When a Mo atom occupying a Cr lattice site (Mo_Cr) in CrRu3 intermetallic (P-6m2) (substitution level 1/9) is calculated with DFT-HSE06 (remark: doubtful: the cells may differ in a second way, such as a distortion that only some of them made, so their differences needn't come from the stated change), the average DOS within approximately ±0.4 eV of the Fermi level is 0.739 states/eV per atom.
When a Cu atom occupying a Ni lattice site (Cu_Ni) (site 2 of 7) in palladium nickel germanide (PdNi7Ge4) (Pm) (substitution level 1/14) is calculated with DFT-PBEsol, the ΔE_sub is 0.6 eV.
When the (100) surface of NiAl2 intermetallic (C2/m) (12.8 Å thick film) is calculated with DFT-r2SCAN, the electron work function is 4.5 eV.
When MgGaAlSe2TeS (P1) is calculated with revM06, the theoretical electronic band gap is 4.4 eV.
We ran RS-DDH on ordered Si3.5Ge2.5C (C2) and found that its theoretical largest gap near E_F is 0.866 eV and its theoretical E_gap (HOMO-LUMO) is 0.866 eV.
We ran DFT-PBEsol on a Nb atom occupying a W lattice site (Nb_W) (site 1 of 2) in ordered W0.8Mo0.2C (P-6m2) (substitution level 1/16) and found that its average DOS within approximately ±0.4 eV of the Fermi level is 0.212 states/eV per atom.
When the (110) surface of RuCuAl3 intermetallic (I4mm) (8.8 Å thick film) is calculated with DFT-r2SCAN, the average nearest-neighbor distance is 2.527 Å, the separation of the film's two opposite outermost atomic planes is 6.844 Å and the minimum distance between any two atoms is 2.457 Å.
When a neutral Hf vacancy (V_Hf) in CrB-type HfPt (simulation box of 24 atoms) is calculated with DFT-r2SCAN, the average DOS within approximately ±0.4 eV of the Fermi level is 0.534 states/eV per atom.
When TaV3Mn2Os2 intermetallic (I4mm) is calculated with DFT-PBEsol, the enthalpy of formation is -0.3 eV per atom.
We ran r²SCAN+rVV10+SOC on the (110) surface of Hf3ZrC4 (P4/mmm) (9.2 Å film) (remark: doubtful: it includes the strain energy of another functional's geometry) and found that its surface energy per unit area is 2.1 J m⁻².
We ran SevenNet-l3i5 (machine-learned potential) on an As atom occupying a Ge lattice site (As_Ge) (site 6 of 8) in tin germanide (SnGe2) (Cm) (substitution level 1/24) and found that its ΔE_sub is 0.2 eV.
When Ta4Ir intermetallic (I4/m) is calculated with DFT-PBEsol, the V/N is 17 Å^3/atom.